Within r2SCAN+rVV10, a ferroelectric o-phase (Pca21) Hf0.5Zr0.5O2 (001) layer between two grounded Ta-terminated TaN (111) contacts (8 cation planes thick, ordered alloy, rock-salt TaN strained to fit the film, abrupt single-domain model, polarization counted from cubic fluorite, with 1/2 O removed and 1/2 F added for each outermost cation at its top interface, polarized away from the top interface) (remark: not checked against measurements; an electrode reconstructed in the reference capacitor; includes any change in the interface's reconstruction) is found to have an energy change from the stoichiometric interface (relative to O2 and F2 at 0 K, uncorrected) of 0.82 eV per O replaced.